First-principles data

Task: estimate the G₀W₀@r²SCAN, before the exciton result for monoclinic YAlSe₃ (yttrium aluminum selenide) in Pm, no. 6.
Answer: computed Eg (G0W0, no excitonic correction) 3.19 eV

Task: estimate the r2SCAN result for γ-Ni₃₁Si₁₂.
Answer: crystal density 7.82 g/cc, decomposition energy (negative if stable) 2 meV atom⁻¹, E_coh 5.12 eV/atom and DOS at the Fermi level 0.57 per eV per atom
Experimentally, it has a density of 7.56 g/cm³ (hexagonal, calculated from X-ray lattice constants).

Q: What does r2SCAN give for the (131) surface of TiGeSi in Cmcm?
A: The surface energy is 1.42 J m⁻².

Q: What does r2SCAN give for rhombohedral ScZrN₂ (scandium zirconium nitride) in R3̄m, no. 166?
A: The crystal density is 5.82 g/cc, the decomposition energy (negative if stable) is 11 meV atom⁻¹, the E_coh is 6.91 eV/atom and the DOS at the Fermi level is 0.24 per eV per atom.

Q: What does HSE06 give for tetragonal SrLaAlO₄ (strontium lanthanum aluminum oxide) in I4mm, no. 107?
A: The computed min. direct gap is 4.82 eV, the computed Eg (with SOC) is 4.58 eV, the crystal density is 5.98 g/cc and the decomposition energy (negative if stable) is 7 meV atom⁻¹.
Experimentally, SrLaAlO4 (tetragonal, I4/mmm) has a density of 5.93 g/cm³.

Task: estimate the r2SCAN result for Tl2Au2P2Se6 in C2/m.
Answer: shear modulus 7 GPa and modulus of elasticity in tension 18 GPa

Task: estimate the r2SCAN result for Se as a dilute alloying solute in cubic HfNb₃C₄ (hafnium niobium carbide) in Pm3̄m, no. 221.
Answer: C-site substitutional solution enthalpy of Se 1.65 eV, E_sol(Se_C) at the solubility limit 2.86 eV and Se_C defect relaxation volume ΔV_rel 15.7 Å3

Q: What does r2SCAN give for trigonal Mn-Fe-Al compound Mn₂Fe₃Al₄ in P3̄m1, no. 164?
A: The vF (rms) is 4.95 10⁵ m/s, the Drude plasma frequency for E ∥ a is 5.19 eV, the unscreened plasma frequency along b is 5.19 eV and the c-axis plasma frequency is 5.14 eV.

Q: What does HSE06 give for SrPb3S4 in R-3m?
A: The computed bandgap energy is 1.47 eV.

Q: What does r2SCAN give for trigonal Fe₂Si₃ (iron silicide) in P3̄m1, no. 164?
A: The E_f is -0.17 eV/atom.

Task: estimate the r²SCAN+rVV10 result for orthorhombic Mg-Rh-Cu compound Mg₃Rh₂Cu in Cmmm, no. 65.
Answer: cell volume per atom 14.6 Å³ per atom

Q: What does r2SCAN give for GdTa3O9 in Pnma (remark: the magnetic order is undecided)?
A: The total magnetic moment per atom is 0.00 μB per atom.

Task: estimate the PET-MAD, by classical dynamics result for tetragonal Sc₃C₄ (scandium carbide) in P4/mnc, no. 128 (temperature: 1600).
Answer: mean linear thermal expansion coefficient from 300 to 1600 K by molecular dynamics with a universal interatomic potential 10.8 ppm/°C

Task: estimate the PBEsol result for a (101)-oriented surface of orthorhombic HfPtGe (hafnium platinum germanide) in Pnma, no. 62.
Answer: surface energy 2.01 J m⁻²

Q: What does r²SCAN+rVV10 give for monoclinic AgCuZrTe₃ (silver copper zirconium telluride) in C2/m, no. 12?
A: The bulk modulus K is 43 GPa.

Task: estimate the r2SCAN result for YNi3Ge2 in P6/mmm (remark: the magnetic order is undecided).
Answer: total magnetic moment per atom 0.13 μB per atom